| Formula | Case | Method | Remark | Result |
|---|---|---|---|---|
| ZrSSe (Se-Zr-S from the top) on PtSe$_2$ in the AbC BcA stacking | stacking listed bottom to top, anions in uppercase, layers strained to a common in-plane lattice constant | DFT (LDA) | not checked against measurements | stacking energy relative to AbC AbC 35.86 meV per unit cell; d$_{int}$ (distance between the layers' facing atomic planes) 2.895 angstrom; potential step ΔV (upper minus lower vacuum) -192.9 mV; interlayer shear mode frequency in the rigid-layer approximation 12.8 1/cm; interlayer breathing mode of rigid layers 31.0 1/cm |
| parallel bilayer of CdI2-type ZnCl2 on HfS2 with its upper layer shifted 5/12 of the cell's long diagonal from AbC CaB stacking | strain-matched to a common lattice, stacking letters run upward with anion sites capitalized, AbC AbC falls at 1/3 | r2SCAN+rVV10 | not checked against measurements | stacking energy relative to AbC AbC 7.64 meV per unit cell; d$_{int}$ (distance between the layers' facing atomic planes) 3.131 angstrom; potential step ΔV (upper minus lower vacuum) 75.2 mV |
| a bilayer of HfSSe (Se-Hf-S from the bottom) on HfSe2 with its upper layer shifted 1/6 of the cell's long diagonal from AbC CaB stacking | sites lettered from the bottom, anions in capitals, strained to a common lattice, AbC AbC is at 1/3 | r2SCAN+rVV10 | not checked against measurements | stacking energy relative to AbC AbC 51.94 meV per unit cell; d$_{int}$ (distance between the layers' facing atomic planes) 3.484 angstrom; potential step ΔV (upper minus lower vacuum) 72.1 mV |